Computed values

BaSrMn2O5 in No. 123 was studied in HSE06 (remark: not the ground state), where its density of states within about 0.4 eV of the Fermi level equals 0.072 states/eV per atom, its spin polarisation near the Fermi level equals 100 % and its largest spin moment on one atom equals 3.470 μB.

NpS2(001) surface in No. 129 (22.4 Å film) was studied in PBEsol+SOC, where its surface energy equals 0.61 J/m2.

Ge3Si6C in R3m was studied in HSE06, where its computed band gap equals 0.00 eV.

Within HSE06, Pt3Au(110) surface in No. 123 (7.9 Å film) is found to have a work function of 5.50 eV.

Within PBEsol+DMFT, HfNi2As2(11-20) surface in No. 164 (5.9 Å film) is found to have a largest lasting moment of a d shell in the paramagnet of 0.107 μB, a largest instantaneous moment of a d shell of 1.012 μB and a mass enhancement of the quasiparticles of 1.279.

discandium carbide(11-20) surface in No. 166 (13.2 Å film) was studied in PBEsol, where its surface energy equals 1.82 J/m2.

Within r²SCAN+SOC, ordered WGe0.5Si1.5(001) surface in No. 11 (7.9 Å film) is found to have a work function of 4.83 eV.

LaSm3N4 in No. 221 was studied in r²SCAN, where its volume equals 16.8 Å³/atom.